r2SCAN+rVV10 predicts that Ba2ScAg3Bi4 [P-4m2] has a net magnetic moment of 0.0 μB/atom.